Calculated properties

At the DFT-r2SCAN level, Ba3Te2O9 (P63/mmc) shows a frequency of the strongest IR mode of 700 cm⁻¹, an IIR of the strongest band of 2060 km/mol, a summed IR intensity ΣI_IR of 7758 km/mol and a maximum polar-mode LO frequency ωLO of 759 cm⁻¹.
According to DFT-r2SCAN, trigonal lithium barium orthophosphate (P31c) has a frequency of the strongest IR mode of 1029 cm⁻¹, an IIR of the strongest band of 831 km/mol, a summed IR intensity ΣI_IR of 3990 km/mol and a maximum polar-mode LO frequency ωLO of 1112 cm⁻¹.
According to DFT-r2SCAN, orthorhombic RbBe₂B₂O₄(BO₃) (Pmn2₁) has a frequency of the strongest IR mode of 1172 cm⁻¹, an IIR of the strongest band of 1159 km/mol, a summed IR intensity ΣI_IR of 11113 km/mol and a maximum polar-mode LO frequency ωLO of 1581 cm⁻¹.
According to r2SCAN+rVV10 and r2SCAN, C8H7O9Tb (P-1) has a frequency of the strongest IR mode of 2356 cm⁻¹, an IIR of the strongest band of 4318 km/mol, a summed IR intensity ΣI_IR of 17929 km/mol and a maximum polar-mode LO frequency ωLO of 3527 cm⁻¹.
At the DFT-r2SCAN level, orthorhombic Zn₂TiON₂ (Cmc2₁) shows a frequency of the strongest IR mode of 698 cm⁻¹, an IIR of the strongest band of 1812 km/mol, a summed IR intensity ΣI_IR of 5972 km/mol and a maximum polar-mode LO frequency ωLO of 846 cm⁻¹.
According to DFT-r2SCAN, triclinic BaGeB₂S₆ (P1) has a frequency of the strongest IR mode of 582 cm⁻¹, an IIR of the strongest band of 759 km/mol, a summed IR intensity ΣI_IR of 3800 km/mol and a maximum polar-mode LO frequency ωLO of 710 cm⁻¹.
According to DFT-r2SCAN, monoclinic barium chromate(VI) (P2₁/c) has a frequency of the strongest IR mode of 884 cm⁻¹, an IIR of the strongest band of 629 km/mol, a summed IR intensity ΣI_IR of 3154 km/mol and a maximum polar-mode LO frequency ωLO of 1005 cm⁻¹.
According to DFT-r2SCAN, monoclinic Rb₂KInF₆ (P2₁/c) has a frequency of the strongest IR mode of 444 cm⁻¹, an IIR of the strongest band of 233 km/mol, a summed IR intensity ΣI_IR of 1572 km/mol and a maximum polar-mode LO frequency ωLO of 489 cm⁻¹.
At the DFT-r2SCAN level, Al2HfO5 (Cmcm) shows a frequency of the strongest IR mode of 558 cm⁻¹, an IIR of the strongest band of 1805 km/mol, a summed IR intensity ΣI_IR of 6999 km/mol and a maximum polar-mode LO frequency ωLO of 932 cm⁻¹.
At the r2SCAN+rVV10 and r2SCAN level, orthorhombic Sr₂BiAlTe₅ (Cmc2₁) shows a frequency of the strongest IR mode of 65 cm⁻¹, an IIR of the strongest band of 297 km/mol, a summed IR intensity ΣI_IR of 2301 km/mol and a maximum polar-mode LO frequency ωLO of 354 cm⁻¹.
At the DFT-r2SCAN level, trigonal GeSi₇O₁₆ (P3₁21) shows a frequency of the strongest IR mode of 1066 cm⁻¹, an IIR of the strongest band of 2987 km/mol, a summed IR intensity ΣI_IR of 19197 km/mol and a maximum polar-mode LO frequency ωLO of 1223 cm⁻¹.
According to DFT-r2SCAN, monoclinic dirubidium molybdate has a frequency of the strongest IR mode of 832 cm⁻¹, an IIR of the strongest band of 755 km/mol, a summed IR intensity ΣI_IR of 2584 km/mol and a maximum polar-mode LO frequency ωLO of 907 cm⁻¹.
According to DFT-r2SCAN, orthorhombic Be₂(BO₃)(OH) (Pbca) has a frequency of the strongest IR mode of 764 cm⁻¹, an IIR of the strongest band of 1033 km/mol, a summed IR intensity ΣI_IR of 6586 km/mol and a maximum polar-mode LO frequency ωLO of 3600 cm⁻¹.
According to DFT-r2SCAN, YCuOSe (P4/nmm) has a frequency of the strongest IR mode of 373 cm⁻¹, an IIR of the strongest band of 1388 km/mol, a summed IR intensity ΣI_IR of 2609 km/mol and a maximum polar-mode LO frequency ωLO of 581 cm⁻¹.
At the DFT-r2SCAN level, monoclinic Bi₂CuSbO₆ (P2₁/c) shows a frequency of the strongest IR mode of 440 cm⁻¹, an IIR of the strongest band of 829 km/mol, a summed IR intensity ΣI_IR of 9180 km/mol and a maximum polar-mode LO frequency ωLO of 645 cm⁻¹.
At the r2SCAN+rVV10 and r2SCAN level, monoclinic Li₂Sn(OH)₆·2H₂O (P2₁/c) shows a frequency of the strongest IR mode of 2959 cm⁻¹, an IIR of the strongest band of 5945 km/mol, a summed IR intensity ΣI_IR of 22422 km/mol and a maximum polar-mode LO frequency ωLO of 3545 cm⁻¹.
At the r2SCAN+rVV10 and r2SCAN level, monoclinic C₅H₁₀ErNO₈ (P2₁) shows a frequency of the strongest IR mode of 1611 cm⁻¹, an IIR of the strongest band of 2292 km/mol, a summed IR intensity ΣI_IR of 13048 km/mol and a maximum polar-mode LO frequency ωLO of 3268 cm⁻¹.
At the DFT-r2SCAN level, Ge3SiO8 (P3221) shows a frequency of the strongest IR mode of 884 cm⁻¹, an IIR of the strongest band of 1625 km/mol, a summed IR intensity ΣI_IR of 7998 km/mol and a maximum polar-mode LO frequency ωLO of 1090 cm⁻¹.
According to DFT-r2SCAN, MgS (R3m) has a frequency of the strongest IR mode of 339 cm⁻¹, an IIR of the strongest band of 456 km/mol, a summed IR intensity ΣI_IR of 765 km/mol and a maximum polar-mode LO frequency ωLO of 435 cm⁻¹. Experiment gives MgS (NaCl type, Fm-3m) a zone-centre LO phonon of 430 cm⁻¹.
At the DFT-r2SCAN level, triclinic Sr₄Zr₄O₁₁ (P1) shows a frequency of the strongest IR mode of 490 cm⁻¹, an IIR of the strongest band of 2510 km/mol, a summed IR intensity ΣI_IR of 28270 km/mol and a maximum polar-mode LO frequency ωLO of 782 cm⁻¹.
According to DFT-r2SCAN, TlBS3 (P21/c) has a frequency of the strongest IR mode of 635 cm⁻¹, an IIR of the strongest band of 309 km/mol, a summed IR intensity ΣI_IR of 1091 km/mol and a maximum polar-mode LO frequency ωLO of 749 cm⁻¹.
According to r2SCAN+U and PBEsol+U, spiroffite-type Co₂Te₃O₈ has a frequency of the strongest IR mode of 680 cm⁻¹, an IIR of the strongest band of 1140 km/mol, a summed IR intensity ΣI_IR of 9438 km/mol and a maximum polar-mode LO frequency ωLO of 749 cm⁻¹.
According to DFT-r2SCAN, tetragonal thorium oxide sulfide (P4/nmm) has a frequency of the strongest IR mode of 173 cm⁻¹, an IIR of the strongest band of 947 km/mol, a summed IR intensity ΣI_IR of 2942 km/mol and a maximum polar-mode LO frequency ωLO of 580 cm⁻¹.
According to r2SCAN and HSE06, PbCu3V2O8Cl2 (Ibam) has a frequency of the strongest IR mode of 715 cm⁻¹, an IIR of the strongest band of 2227 km/mol, a summed IR intensity ΣI_IR of 11769 km/mol and a maximum polar-mode LO frequency ωLO of 931 cm⁻¹.
At the r2SCAN+rVV10 and HSE06 level, MFM-300(V) (C₁₆H₈O₁₀V₂) shows a frequency of the strongest IR mode of 1532 cm⁻¹, an IIR of the strongest band of 3850 km/mol, a summed IR intensity ΣI_IR of 15350 km/mol and a maximum polar-mode LO frequency ωLO of 3788 cm⁻¹.
At the DFT-r2SCAN level, trigonal strontium closo-dodecaborate (P31c) shows a frequency of the strongest IR mode of 2558 cm⁻¹, an IIR of the strongest band of 1287 km/mol, a summed IR intensity ΣI_IR of 4389 km/mol and a maximum polar-mode LO frequency ωLO of 2610 cm⁻¹.
According to r2SCAN+U and HSE06, orthorhombic chromous orthosilicate (Fddd) has a frequency of the strongest IR mode of 906 cm⁻¹, an IIR of the strongest band of 1026 km/mol, a summed IR intensity ΣI_IR of 4881 km/mol and a maximum polar-mode LO frequency ωLO of 1022 cm⁻¹.
According to r2SCAN+U and HSE06, cubic PrCu₃Fe₄O₁₂ (Im3̄) has a frequency of the strongest IR mode of 479 cm⁻¹, an IIR of the strongest band of 11247 km/mol, a summed IR intensity ΣI_IR of 19344 km/mol and a maximum polar-mode LO frequency ωLO of 645 cm⁻¹.
According to r2SCAN+U and HSE06, monoclinic Sr₃CoRhO₆ (C2/c) has a frequency of the strongest IR mode of 520 cm⁻¹, an IIR of the strongest band of 1063 km/mol, a summed IR intensity ΣI_IR of 7037 km/mol and a maximum polar-mode LO frequency ωLO of 657 cm⁻¹.
At the DFT-r2SCAN level, hexagonal SrY₄Si₃O₁₃ (P6₃) shows a frequency of the strongest IR mode of 935 cm⁻¹, an IIR of the strongest band of 4289 km/mol, a summed IR intensity ΣI_IR of 15858 km/mol and a maximum polar-mode LO frequency ωLO of 1017 cm⁻¹.
At the DFT-r2SCAN level, TlSmMo2O8 (P4/nnc) shows a frequency of the strongest IR mode of 804 cm⁻¹, an IIR of the strongest band of 3065 km/mol, a summed IR intensity ΣI_IR of 9751 km/mol and a maximum polar-mode LO frequency ωLO of 927 cm⁻¹.
At the r2SCAN+rVV10 and HSE06 level, monoclinic MnSnS₄ (P2/m) shows a frequency of the strongest IR mode of 246 cm⁻¹, an IIR of the strongest band of 1107 km/mol, a summed IR intensity ΣI_IR of 2599 km/mol and a maximum polar-mode LO frequency ωLO of 365 cm⁻¹.